Calculated properties

Task: estimate the r2SCAN meta-GGA result for an arsenic–chlorine defect pair (AsSi–ClC) in 4H-SiC (P63mc) (4H structure, charge state 0, at the silicon site coordinated by 4 C at 1.89 to 1.90 Å and the carbon site coordinated by 4 Si at 1.88 to 1.90 Å) (remark: such values missed their lab check).
Answer: C 1s binding energy shift from the defect-free crystal in the initial-state approximation, for one atom 2.3 Å from the defect centre (lower value of 2 site types at this distance) 0.66 eV, average initial-state C 1s core-level shift (CLS, binding-energy scale) from pristine bulk for 2 atoms in the shell 2.3 Å from the defect center, higher in value of the shell's 2 environments 0.73 eV, C 1s core-electron binding energy shift ΔCEBE referenced to defect-free bulk (initial-state model, mean of 2 atoms at a distance of 3.4 Å from the defect centre) 0.42 eV, C 1s core-electron binding energy shift ΔCEBE referenced to defect-free bulk (initial-state model, mean of 3 atoms at a distance of 4.2 Å from the defect centre) 0.00 eV and C 1s core-electron binding energy shift ΔCEBE referenced to defect-free bulk (initial-state model, mean of 2 atoms at a distance of 4.3 Å from the defect centre) 0.35 eV